BiBa2O4 (space group #1) by DFT-r2SCAN => elastic tensor component C24 0.1 GPa, elastic tensor component C25 -0.2 GPa, elastic tensor component C26 -0.1 GPa, elastic tensor component C34 0.9 GPa, elastic tensor component C35 -0.3 GPa, elastic tensor component C36 -0.8 GPa
TiScAs (space group #129) by DFT-r2SCAN => As 4p electron count per atom (filled states) 4.0, occupied As 4p band center relative to the Fermi level -3.92 eV
Co3Ag2F8 (space group #12) by r2SCAN+U => Ag 4d electron count per atom (filled states) 9.9, occupied Ag 4d band center relative to the valence band maximum -1.15 eV, Co 3d electron count per atom (filled states) 7.1, occupied Co 3d band center relative to the valence band maximum -2.47 eV, F 2p electron count per atom (filled states) 5.7, occupied F 2p band center relative to the valence band maximum -4.29 eV
Cs3NaRe6C6N6Se8 (space group #31) by DFT-HSE06 => calculated Eg 2.80 eV